- clean cobalt (0001) surface, reaction [C4H9S]* + Ru(EtCp)2 → EtCp* + [C4H9S]Ru(EtCp) (Ru(EtCp)2 = bis(ethylcyclopentadienyl)ruthenium) at a full inhibitor layer of butanethiol (bound by BuSH → C4H9S* + ½ H2; 6.1 per nm²), 1.47 nm² periodic slab, gas held at 10 Pa: transition-state theory on optB88-vdW//r²SCAN+rVV10 (remark: not checked against measurements; a structure isn't fully relaxed; a surface atom is drawn up, over an unknown barrier; an inhibitor lifts off the surface, over an unknown barrier; from a constrained structure, not a true saddle; with estimated vibrations) log10[k(250 °C)/s⁻¹] for the adsorbed precursor state reacting -52.0
- cubic Pt (Fm-3m, cubic), freestanding (111) thin film (t = 2.94 nm), 13-atomic-layer-thick film: PBEsol + non-self-consistent spin-orbit coupling N(EF) 1.81 states/(eV atom)
- gas-phase formation of Mo(OOH)Cl4 and HCl from MoCl5 and H2O2 by protonolysis: transition-state theory with Eckart tunneling on CCSD(T)//ωB97X-D3(BJ) (remark: the same calculation in ωB97M-V missed its lab check on rates; its basis overbinds saddles with such heavy atoms, so the barrier is probably too low) log10 of the high-pressure-limit rate constant (cm³ molecule⁻¹ s⁻¹) at 100 °C -18.0, log10 of the high-pressure-limit rate constant (cm³ molecule⁻¹ s⁻¹) at 200 °C -17.3, log10 of the high-pressure-limit rate constant (cm³ molecule⁻¹ s⁻¹) at 300 °C -16.8, log10 of the high-pressure-limit rate constant (cm³ molecule⁻¹ s⁻¹) at 400 °C -16.4
- Os monomer on monolayer MoS2: r²SCAN+rVV10 (remark: this method missed its lab check on metal adatoms) E_ads (vs. isolated atom, negative = bound) -2.911 eV
- gaseous WCp(NO)⁺, doublet, cation of: (cyclopentadienyl)(nitrosyl)tungsten: B2GP-PLYP-D3(BJ)//ωB97X-D3(BJ) electronic energy of the sextet relative to the doublet 0.37 eV, quartet-state electronic energy with respect to the doublet state 0.53 eV
- CCHCHCHC* dissociation to CHCHC* + CHC* on Al3Ta(110)-Al: r²SCAN+rVV10//rev-vdW-DF2 (remark: not checked against measurements) reaction energy E_rxn, non-interacting separate adsorbates 0.50 eV
- monoclinic Ga2O3, Se_O, 3-fold O site (2 Ga_oct neighbors), q = 0, n_def = 1e20 cm⁻³: PBEsol (partly with r²SCAN force constants) + T-matrix and Boltzmann transport (remark: the same calculation in r2SCAN missed its lab check; the longest shear waves are probably too slow) average mass-only phonon-defect scattering rate at 1 THz 0.078 ns⁻¹
- Si(111), with one H on each top Si atom, etch step (*Si)GeI3 + H(g) → *Si• + GeHI3(g) (H• breaking the last Ge-Si back bond, from the Ge side), 1.15 nm² cell: r²SCAN+rVV10 (remark: not checked against measurements) adsorption energy of the unreacted molecule (negative = exothermic) -0.10 eV, E_rxn, isolated reactants to isolated products -0.58 eV
- amorphous indium-gallium oxide (1:2 In:Ga), nearest metal to an H on metal at interstitial H (charge -1): r2SCAN (remark: such values missed their lab check; a learned potential made the glass; some sites include a lasting rearrangement of the glass; most sites probably have a lower form) ⁷¹Ga QCC magnitude (C_Q), avg. of 4 sites where the metal is Ga 20.3 MHz, min abs(C_Q) of ⁷¹Ga for 4 sites with Ga as that atom 10.1 MHz, magnitude of the strongest ⁷¹Ga NMR quadrupolar coupling C_Q among 4 such Ga sites 29.7 MHz, ⁷¹Ga NMR C_Q magnitude spread (1σ, 4 sites where that atom is Ga) 8.8 MHz
- reaction Mo(CH2CHCH2)Cp(CO)2* → MoCp(CO)2* + CH2CHCH2* on Mo(110) precovered with 4.6 H per nm², simulation cell of 1.75 nm² in the surface plane: rev-vdW-DF2 (remark: this method missed its lab check on clean surfaces' barriers; only an estimate, as no saddle converged) TS energy vs. gas-phase reactant -4.98 eV
- aqueous cleavage of the Hf-N bond of Hf(NH2)3-NHHf(NH2)3 (a cluster model of a nitrogen-rich nitride of Hf) by F⁻, 3 additional explicit water molecules, 1 M etchant, pathway in which the metal first binds the incoming group: ωB97M-V/C-PCM//B3LYP-D4 (remark: this method missed its lab check; the metal has fewer neighbors than in many solids, so may react far more easily than its film; the metal may hold too few waters; ωB97M-V's barriers on metals are below measured ones; forms with a further bridge, which can be much lower, were left out) ΔG‡(25 °C, largest rise from reactants or any earlier minimum) 30.0 kJ/mol, log10 of the per-bond transition state theory rate in s⁻¹ at 25 °C in 1 M etchant 7.5
- zinc-blende Si0.5Ge0.5, F_i–V_Ge, an ordered alloy, charge -1, spin 1, about Cs symmetry, nucleus: Si with 4 Ge at 2.39 to 2.40 Å, 2.39 Å from the atom with the most spin, mean of 2 alike: HSE06 (remark: the isotropic part lacks core polarization) isotropic ²⁹Si hyperfine parameter A_iso -5.55 MHz, ²⁹Si anisotropic hyperfine parameter b (with A∥ = a + 2b) -1.52 MHz
- fluorinated anatase TiO2(101), with 5.2 terminal F and 5.2 bridging F per nm², surface F atom (bonded to Ti; level with the surface's top heavy atom; one of 6 alike): r²SCAN ΔSCF on r²SCAN+rVV10 geometries (remark: its lab check passed, but had no case like this) F 1s ionization potential (IP, relative to vacuum, aligned to one experimental line) 691.17 eV
- the Σ5 (310)[001] symmetric tilt grain boundary in bcc Fe: r2SCAN (remark: r2SCAN probably overstates its magnetism) distance of closest approach between Fe atoms 2.37 Å
- amorphous indium-gallium oxide (3:1 In:Ga), O atom (bonded to 4 In at 2.09 to 2.31 Å) (the higher in coupling of 2 such), defect-free quenched configuration #1: r²SCAN with semicore states (remark: such values missed their lab check; a learned potential made the glass; the sign means little, as η is near 1) ¹⁷O quadrupole coupling constant (C_Q) 2.22 MHz
- amorphous HfO2 with 6.7 OH per nm², reaction Ru(tmm)(CO)3 → Ru(tmm)(CO)2* + CO (Ru(tmm)(CO)3 = tricarbonyl(trimethylenemethane)ruthenium) at a full inhibitor layer of (dimethylamino)trimethylsilane (bound by SiMe3(NMe2) + H* → SiC3H9* + C2H7N; 2.5 per nm²), 1.19 nm² cell, gas at 10 Pa: transition-state theory on HSE06-D3(BJ)//r²SCAN+rVV10 (remark: not checked against measurements; a higher saddle may lie on the way; an unconfirmed saddle; one patch of a glass that a learned potential made; the separated products may be too high; with estimated vibrations) log10 of the net turnover frequency in s⁻¹ at 150 °C, neglecting competing reactions -28.9, log10 of the net turnover frequency in s⁻¹ at 250 °C, neglecting competing reactions -23.5, log10 of the net turnover frequency in s⁻¹ at 350 °C, neglecting competing reactions -19.8
- non-crystalline Al2O3 with 7.2 surface OH per nm², reaction O-H* + HfCl4 → O-HfCl3* + HCl (first ligand exchange), 1.11 nm² slab cell: rev-vdW-DF2//r²SCAN+rVV10 (remark: r2SCAN+rVV10 missed its lab check on barriers; one patch of a glass that a learned potential made; other bonds change too; the saddle may be that of another motion) transition-state energy relative to the adsorbed state 0.81 eV, ETS − E(separated reactants) -1.32 eV, reverse reaction barrier measured from an intermediate 0.11 eV, maximum uphill energy along the full pathway through desorption, from any state to any later one 1.01 eV
- H interstitial near the SiO2/Si(001) interface (model 2), bonded to 2 Si (charge +1) or 1 Si (charge -1), 0.1 Å into Si from interface 2: HSE06 (remark: one site in one model) net spin magnetic moment in charge state +1 0.00 μ_B, nearest-neighbour distance of the H atom (H–Si), q = +1 1.646 Å, intrinsic atomic orbital charge, H atom, q = +1 -0.19 e
- Ru(0001) with 1.0 Cl per nm² on its terrace, etch step *RuCl + *Cl → RuCl2(g) (the Ru is an adatom, and takes Cl from the terrace), 1.01 nm² cell: r²SCAN+rVV10 q_Bader(Cl, reacting atom) at the TS -0.51 e
- Si dangling bond (backed by three C) with added SH near the interface of SiO2 on the polar faces of 4H-SiC, in the 4H-SiC, 0.8 Å away from interface 1 with SiO2, Si face (0001): HSE06 (remark: one site in one model) net spin magnetic moment in charge state +1 1 μ_B, highest Hirshfeld atomic spin density, on S, q = +1 0.62 μ_B
- step acac + O → CH3C(O)CHC(CH2)O + OH with all species adsorbed on copper (111), acac: acetylacetonate: harmonic transition-state theory on optB88-vdW//rev-vdW-DF2 (remark: the same calculation in rev-vdW-DF2 missed its lab check on barriers; a lower minimum lies just before the saddle) log10 k_fwd (s⁻¹ per site, unit coverages) at 200 °C 7.4, log10 k_fwd (s⁻¹ per site, unit coverages) at 300 °C 8.1, log10 k_fwd (s⁻¹ per site, unit coverages) at 400 °C 8.6
- a regular Hf-O bond near the interface of amorphous HfO2 on monolayer MoS2, 2.1 Å into the amorphous HfO2 from interface 1, total charge 0, reaction: Hf-O + H2 → Hf-H + H-O: HISS (remark: one path at one site in one model; not checked against measurements) initial-state energy on the reaction path, measured from the bare neutral site and isolated H2 0.49 eV, ETS − E(site⁰) − E(H2, gas) 1.22 eV, EFS relative to neutral site + H2(g) 0.90 eV
- bare bixbyite In2O3(111), C atom (in C5H7O2; bonded to 3 H and C; one of 2 alike) of reacted acetylacetone (enol) (split into C5H7O2 (on In) and H (on O)), coverage 0.56 per nm²: HSE06 ΔSCF on r²SCAN+rVV10 geometries (remark: not checked against measurements; other products may be lower) ΔBE(C 1s) vs. C bonded to 3 H and C in Hacac(g) (heavy neighbor at 1.49 Å) -0.92 eV
- amorphous In-Ga-Zn oxide (In:Ga:Zn = 1:3:2), O atom (bonded to 1 Ga and 2 Zn at 1.79 to 1.92 Å), defect-free, quenched sample 3: LAK on r²SCAN geometries (remark: such values missed their lab check; a learned potential made the glass) ¹⁷O quadrupole coupling constant (C_Q) 4.14 MHz